First-principles data

Task: estimate the harmonic transition-state theory on optB88-vdW//rev-vdW-DF2 result for the conversion of adsorbed Al(CH3)3 and adsorbed Ti(CH3)Cl3 into adsorbed Al(CH3)3Cl and adsorbed Ti(CH3)Cl2 on Al-terminated Al3Ti(110) (remark: the same calculation in rev-vdW-DF2 missed its lab check on barriers; the program warned about an electronic state; only an estimate, as no saddle converged; further bonds break past the saddle).
Answer: log₁₀(k1/s⁻¹), forward step, per site with θ = 1 for each adsorbed reactant, T = 200 °C -0.1, log₁₀(k1/s⁻¹), forward step, per site with θ = 1 for each adsorbed reactant, T = 300 °C 2.4, log₁₀(k1/s⁻¹), forward step, per site with θ = 1 for each adsorbed reactant, T = 400 °C 4.1 and log10 of the reverse rate constant in s⁻¹ at 300 °C, per site at unit coverages 5.5

Q: What does RPBE + harmonic transition-state theory on rescaled r²SCAN geometries and vibrations give for I_i migration in rhodium silicide (#62) (at rest I takes a site of Si and pushes that atom out, in the fastest direction, along [010]) (remark: not checked against measurements; the lowest interstitial has a host atom off its site, which may take a high barrier to reach; the small cell strains the interstitial, raising its energy; the small cell strains the saddle, raising its energy; one saddle of the network is mostly a move of host atoms, with an assumed prefactor; a lower path may have been missed; most of the impurity would be trapped at vacancies, so a measured diffusivity would be lower)?
A: The log₁₀ D (D in m²/s) at 100 °C is -40.8, the log₁₀ D (D in m²/s) at 400 °C is -25.6, the log₁₀ D (D in m²/s) at 800 °C is -18.6, the activation energy for diffusion from the Arrhenius slope at 400 °C is 2.52 eV and the log10 of the diffusion pre-exponential factor D0 (m²/s) at 400 °C is -6.7.

Task: estimate the r²SCAN ΔSCF on r²SCAN+rVV10 geometries result for a C atom (in C4H12NSi; bonded to 3 H and C; one of 2 alike) of the adsorbed product of the step O-H* + SiH2(NEt2)2 → O-SiH2(NEt2)* + HNEt2 on Si(100)-2×1 surface saturated with H–Si–Si–OH dimers, all oriented the same way within a row (coverage 0.85 per nm²) (remark: not checked against measurements; the surface is metastable, as it has a lower form; the product may have lower forms).
Answer: C 1s binding energy shift vs. C bonded to 3 H and C in gas-phase BDEAS -0.48 eV, initial-state part of the C 1s shift (relative to C bonded to 3 H and C in gaseous SiH2(NEt2)2) 0.49 eV and final-state (screening) part of the C 1s shift (relative to C bonded to 3 H and C in gaseous SiH2(NEt2)2) -0.97 eV

Q: What does r2SCAN give for an O atom (bonded to 1 In and 2 Ga; 2.82 Å from the defect) at an O vacancy (charge +2; the missing O was bonded to 1 In, 1 Ga and 1 Zn; nearest metals Ga at 1.9 Å, Zn at 2.1 Å, In at 3.0 Å, In at 3.1 Å and In at 3.4 Å) in a-InGaZnO (In:Ga:Zn = 1:2:1) (remark: such values missed their lab check; a learned potential made the glass; the structure isn't a minimum in HSE06; includes a lasting rearrangement of the glass)?
A: The C_Q (e²qQ/h) of ¹⁷O is 5.84 MHz and the EFG asymmetry parameter η is 0.50.

Task: estimate the HSE06 result for a regular C-C bond with added H and OH near the interface of SiO2 on the polar faces of 4H-SiC (model 4) (1.1 Å into the 4H-SiC from interface 1, the Si face, (0001), of 4H-SiC against SiO2) (remark: one site in one model; shallow levels aren't counted; a lower structure may be missing; the passivant doesn't stay bonded at the defect; the defect moves or rebonds away from this site; a nearby site is lower; a lower state of another sort isn't counted; its depth differs with its charge).
Answer: favoured charge state with the Fermi energy at the 4H-SiC VBM 2 e and lowest-formation-energy charge state at the 4H-SiC conduction band minimum -2 e

Task: estimate the RPBE on rescaled r²SCAN geometries result for the V_Mo–B complex in trimolybdenum silicide (#223) (B next to 2 Si and 6 Mo, including the vacancy's formation, B taken from α-rhombohedral B, removed Mo referred to the pure element) (remark: not checked against measurements).
Answer: solution energy without ZPE correction 2.15 eV

Q: What does r²SCAN on HSE06 geometries give for Mg on B's site next to Mg on B's site in BN (F-43m) (charge -1, spin 1/2, about C2v symmetry, nucleus: B with 4 N at 1.46 to 1.60 Å, 1.46 Å from the atom with the most spin, mean of 2 alike) (remark: the sign means little, as η is near 1)?
A: The ¹¹B quadrupolar coupling constant CQ is -0.60 MHz.

Q: What does r²SCAN+rVV10 give for N2 on unpassivated In0.5Ga0.5As(110) (coverage 0.69 per nm², intact) (remark: the alloy is an ordered stand-in)?
A: The Bader charge on the adsorbate (net, positive for electron loss) is -0.02 e and the change in vacuum level on adsorption is -0.10 eV.

Q: What does LC-ωPBE-D3(BJ)/SMD//B3LYP-D4 give for H2O2 + Zr(OH)(OSiH3)3 → Zr(OH)(OOH)(OSiH3)2 + SiH3(OH) (in water) (undissociated molecules at 1 mol/L in pure water, no explicit solvent) (remark: checked against only a few measurements)?
A: The Gibbs free energy change for the reaction at 25 °C is 18.9 kJ mol⁻¹.

Q: What does r2SCAN give for interstitial F at the coincidence interface of Si-terminated NiSi2(111) with Si-terminated 3C-SiC(111) (most stable site, one solute atom per 1.13 nm², matched at 9:13 surface cells, rotated by 13.9°, SiC strained by 2.9% and 2.9%) (remark: an idealized interface, with no sites tried inside the SiC)?
A: The r_min(F–Si) measured from the solute is 1.60 Å, the Bader charge of the F solute is -0.93 e and the site volume of the F solute from Voronoi tessellation is 15.4 Å^3.

Task: estimate the harmonic transition-state theory on rev-vdW-DF2 result for SiHCl3* dissociation to SiCl3* + H* over Cl-precovered (10.3 nm⁻²), Si-terminated C54-TiSi2(111) (1.36 nm² cell) (remark: this method missed its lab check on clean surfaces' barriers; the surface itself rearranges; the layer rearranges into a lower form than its reference; the layer has a lower arrangement that the search missed; the barrier may be too high, as the path starts above the reactants' lowest state; counts from the reactant's rearranged layer; the top may be too high, as its layer is in a higher form than the reactant's; may include a further rebuilding of the surface; a lower path, on which other bonds change too, may exist; may be too fast, as any rise to the separated fragments isn't counted).
Answer: log10(kf/s⁻¹) at 200 °C -8.0, log10(kf/s⁻¹) at 300 °C -4.3 and log10(kf/s⁻¹) at 400 °C -1.7

Q: What does rev-vdW-DF2//r²SCAN+rVV10 give for the reaction Bi (adatom) + Si (top layer) → Bi (top layer) + Si (adatom) (an adatom's exchange into the top layer) on clean Si0.75Ge0.25(001)-2×1, strained to the lattice of Si (−1.0%) (2.36 nm² cell) (remark: not checked against measurements; one random arrangement of the alloy)?
A: The activation energy Ea is 1.01 eV and the reverse activation energy is 1.17 eV.

Q: What does HSE06 ΔSCF on r²SCAN+rVV10 geometries give for a surface Mg atom (bonded to 5 O, and to N of the adsorbate; 0.1 Å above the adsorbate-free surface's top heavy atom; one of 3 alike) beside intact adsorbed Hf(NEtMe)4 on pristine MgO (100) facet (coverage 0.71 per nm²) (remark: its lab check passed, but had no case like this; its calibration, in a metal, may not carry over)?
A: The BE(Mg 2p3/2) relative to E_vac of the surface prior to adsorption (single-line experimental calibration) is 53.65 eV.

Q: What does rev-vdW-DF2//r²SCAN+rVV10 give for SiH2Cl2 adsorbed on clean zinc-blende ZnS(110) (coverage 0.82 per nm², intact) (remark: the same calculation in r2SCAN+rVV10 missed its lab check)?
A: The binding energy to the surface (negative if bound) is -0.50 eV.

Task: estimate the rev-vdW-DF2//r²SCAN+rVV10 result for MoF6 on a free-standing WS2 monolayer (coverage 0.72 per nm², intact) (remark: not checked against measurements; the gap nearly closes, so it's sensitive to the cell and method).
Answer: binding energy to the surface (negative if bound) -0.29 eV

Task: estimate the r2SCAN result for As on Ga's site near the interface of Al2O3 on As-terminated In0.5Ga0.5As(001) (5.4 Å into the In0.5Ga0.5As from interface 2, the lower As-terminated (001) face of In0.5Ga0.5As against Al2O3, at a site bonded to 4 As) (remark: one site in one model; not converged with the cell's size; the same calculation in HSE06 missed its lab check).
Answer: defect effective U parameter centered on charge state -1 -0.44 eV

Q: What does binary-encounter-Bethe (BEB) theory on G0W0 levels//ωB97X-D3(BJ) give for gaseous Sc(NH2)(OEt)2 (name: amidodiethoxoscandium) (remark: not checked against measurements)?
A: The maximum total electron-impact ionization cross section is 22.6 Å² and the electron energy E_max at peak ionization cross section is 78 eV.

Task: estimate the one-shot HSE06 on r²SCAN+rVV10 orbitals and geometries result for a t-Hf0.5Zr0.5O2 (112) slab in vacuum (P42/nmc, 8 cation layers) (indexed on a 3.6 × 3.6 × 5.2 Å cell, Hf and Zr in alternate planes, with 2 × (O replaced by 2 F) on each face per 37 Å² cell) (remark: not checked against measurements; it may have no barrier to the lower form; only metastable).
Answer: surface formation energy (mean of both faces, relative to the crystal and free HF and H2O at 0 K) -0.68 J/m2 and E_form referenced to monoclinic P21/c bulk and free molecular HF and H2O at 0 K -69.0 meV per cation

Q: What does r2SCAN give for an O atom (bonded to 4 Zn; 3.29 Å from the defect) at an O vacancy holding one H (charge -1; as H on metal; the missing O was bonded to 2 In and 2 Zn; nearest metals Zn at 1.9 Å, In at 2.1 Å, In at 2.3 Å, Zn at 2.7 Å and Zn at 3.2 Å) in amorphous indium-zinc oxide (1:2 In:Zn) (remark: such values missed their lab check; a learned potential made the glass; it may ionize in a larger cell; metals trap two of the electrons, and in HSE06 such forms are almost never as stable as charge +1)?
A: The C_Q (e²qQ/h) of ¹⁷O is 1.83 MHz and the EFG asymmetry parameter η is 0.22.

Q: What does r²SCAN+rVV10 give for the reaction O-H* + SiH2Cl2 → O-SiH2Cl* + HCl (first ligand exchange) on OH-terminated amorphous InGaZnO4 (6.9 OH nm⁻²) (1.16 nm² cell) (remark: this method missed its lab check on barriers; a higher saddle may lie on the way; one patch of a glass that a learned potential made)?
A: The barrier height ΔE‡ referenced to the adsorbed reactant state is 0.73 eV, the transition state energy ETS referenced to the non-interacting reactants is -0.38 eV, the reverse activation energy relative to the adsorbed products is 0.59 eV and the overall barrier Eb (biggest climb from any state to a downstream state, up to and including desorption) is 0.73 eV.

Q: What does r²SCAN+rVV10//rev-vdW-DF2 give for CH3CCHCCH2* → CH2CCHCCH2* + H* on η2-CuAl(001) (Al/Cu-terminated, axis convention b < c < a) (remark: not checked against measurements)?
A: The ΔEr (each adsorbed species calculated separately) is 0.57 eV.

Task: estimate the LC-ωPBE-D3(BJ)/SMD//B3LYP-D4 with no outer waters result for the aqueous conversion of [Zr(OH)4(H2O)2] and C7H5NO4 into [Zr(C7H3NO4)(OH)2(H2O)2] with elimination of 2 H2O (ligand, in any protonation state: dipicolinate) (remark: not checked against measurements, and ωB97M-V/SMD's mean absolute error on binding constants is 9.3 log units).
Answer: log_10 K (25 °C) 19.8

Task: estimate the DD-r²SCAN result for Y at the Ca position (Y_Ca) in fluorite calcium fluoride (net spin 1 μB at charge 0 and 0 μB at charge -1, in a metastable form at charge -1) (remark: one charge is never the lowest (negative U); such barriers missed their lab check, and real ones can be far lower).
Answer: Eb,n (classical, CC diagram, q = 0 before capture) 0.14 eV

Q: What does LAK on r²SCAN geometries give for an O atom (bonded to 2 In and 1 Ga; 3.16 Å from the defect) at interstitial H (charge -1; as H on metal; nearest metals Ga at 1.6 Å, In at 2.4 Å, In at 3.1 Å, In at 3.3 Å and Ga at 3.6 Å) in amorphous In-Ga oxide (In:Ga = 3:1) (remark: such values missed their lab check; a learned potential made the glass; usually not the lowest form at this charge; includes a lasting rearrangement of the glass)?
A: The C_Q (e²qQ/h) of ¹⁷O is 5.45 MHz.